DFT results

VPd2 in Immm, -0.8% uniaxial strain along [001]
functional: r2SCAN meta-GGA
d_max from V to its first coordination shell: 2.763 Å
average transverse strain: 0.271 %

lutetium scandium boride LuSc3B8 in P6/mmm
functional: PET-OMat-S (machine-learned potential)
GH: 186.6 GPa
Young's modulus E in the Hill approximation: 412.2 GPa
C11: 451.4 GPa
C12: 27.00 GPa
C13: 65.52 GPa
C33: 350.0 GPa